Calculated properties

HfO2(001) (monoclinic, hydroxylated, bridging OH at 7.6 nm⁻²), C atom (bonded to H, 2 C and Hf, and to Hf of the surface) of intact adsorbed HfCp(NMe2)3, surface coverage 0.95 nm⁻² by HSE06 ΔSCF on r²SCAN+rVV10 geometries (remark: its lab check passed, but had no case like this; partly dissociated, with a bond stretched by over 18%; at best metastable, as a reacted form is lower) → C 1s core ionization energy (relative to the vacuum level of the surface with no adsorbate, calibrated using one experimental peak) 288.75 eV
silanol-terminated SiO2 (α-cristobalite, (101) face) with 4.9 single ≡Si–OH sites per nm², C atom (in a molecule with no bond to the surface; bonded to 3 H and O; one of 3 alike) of intact adsorbed Si(nPr)(OMe)3, surface coverage 0.61 nm⁻² by PBEsol ΔSCF on r²SCAN+rVV10 geometries (remark: its lab check passed, but had no case like this) → C 1s core ionization energy (relative to the vacuum level of the surface with no adsorbate, calibrated using one experimental peak) 292.33 eV
ZrO2(-111) (monoclinic, hydroxylated, bridging OH at 4.5 nm⁻²), C atom (bonded to N and 2 C; C-N 1.37 Å, C-C 1.40 to 1.41 Å) of intact adsorbed benzotriazole, surface coverage 0.75 nm⁻² by PBEsol ΔSCF on r²SCAN+rVV10 geometries (remark: its lab check passed, but had no case like this; at best metastable, as a reacted form is lower; a bond of the surface opens) → C 1s core ionization energy (relative to the vacuum level of the surface with no adsorbate, calibrated using one experimental peak) 290.62 eV
bare amorphous Al2O3 substrate, C atom (in C2H5S; bonded to 3 H and C) of reacted EtSH (split into C2H5S (on Al) and H (on O)), surface coverage 0.90 nm⁻² by r²SCAN ΔSCF on r²SCAN+rVV10 geometries (remark: its lab check passed, but had no case like this; one small patch, and a learned potential made the glass; other products may be lower) → C 1s core ionization energy (relative to the vacuum level of the surface with no adsorbate, calibrated using one experimental peak) 289.77 eV
Ru(0001), with a full layer of H in fcc hollows, C atom (in C8H21HfO4; bonded to 2 H, O and C; C-O 1.45 Å, C-C 1.51 Å) of reacted Hf(OEt)4 (turned into C8H21HfO4 (with H from the slab, on Ru)), coverage 0.63 per nm² by r²SCAN ΔSCF on r²SCAN+rVV10 geometries (remark: its lab check passed, but had no case like this; other products may be lower) → C 1s binding energy (referenced to the Fermi level, calibrated to one measured line) 286.50 eV
clean TiN(100), C atom (in CH3; bonded to 3 H, and to Ti of the surface; one of 2 alike) of the adsorbed product of the step AlMe2* → AlMe* + Me* (earlier: AlMe3 monomer dissociates at its bond to Me), surface coverage 0.86 nm⁻² by PBEsol ΔSCF on r²SCAN+rVV10 geometries (remark: its lab check passed, but had no case like this; the program warned about the relaxation's electronic state; the product may have lower forms) → C 1s binding energy (referenced to the Fermi level, calibrated to one measured line) 282.87 eV
adsorbate-free W (110) facet, C atom (bonded to 2 H and 2 C) of intact adsorbed Si(nPr)Cl3, surface coverage 0.88 nm⁻² by PBEsol ΔSCF on r²SCAN+rVV10 geometries (remark: its lab check passed, but had no case like this; at best metastable, as a reacted form is lower) → C 1s binding energy (referenced to the Fermi level, calibrated to one measured line) 285.15 eV
clean (100) surface of germanium with p(2×2) ordering of buckled dimers, C atom (in C2H6N; bonded to 3 H and N; one of 2 alike) of the adsorbed product of the step Ti(NMe2)4 → Ti(NMe2)3* + NMe2*, surface coverage 0.78 nm⁻² by HSE06 ΔSCF on r²SCAN+rVV10 geometries (remark: its lab check passed, but had no case like this; the product may have lower forms) → C 1s core ionization energy (relative to the vacuum level of the surface with no adsorbate, calibrated using one experimental peak) 289.95 eV
adsorbate-free Cu (111) facet, C atom (bonded to O and Co, and to Cu of the surface; one of 2 alike) of intact adsorbed Co(CO)3(NO), surface coverage 1.14 nm⁻² by r²SCAN ΔSCF on r²SCAN+rVV10 geometries (remark: its lab check passed, but had no case like this) → C 1s binding energy (referenced to the Fermi level, calibrated to one measured line) 286.11 eV
H-capped Si(110) with H bonded 1:1 to the top-layer Si atoms, C atom (in CH3O2; bonded to 2 H and 2 O) of reacted HCOOH (turned into CH3O2 (with H from the slab, on Si)), surface coverage 0.80 nm⁻² by HSE06 ΔSCF on r²SCAN+rVV10 geometries (remark: other products may be lower) → C 1s core ionization energy (relative to the vacuum level of the surface with no adsorbate, calibrated using one experimental peak) 292.67 eV
adsorbate-free Co (0001) facet, C atom (bonded to 3 H and C) of intact adsorbed EtCOOH, surface coverage 1.19 nm⁻² by r²SCAN ΔSCF on r²SCAN+rVV10 geometries (remark: its lab check passed, but had no case like this; the hole is probably overscreened in this small cell) → C 1s binding energy (referenced to the Fermi level, calibrated to one measured line) 285.39 eV
bare Mo(110), C atom (bonded to H and 2 C, and to 2 Mo of the surface) of intact adsorbed Mo(C6H6)2, coverage 0.89 per nm² by PBEsol ΔSCF on r²SCAN+rVV10 geometries (remark: its lab check passed, but had no case like this; partly dissociated, with a bond stretched by over 18%) → C 1s binding energy (referenced to the Fermi level, calibrated to one measured line) 284.68 eV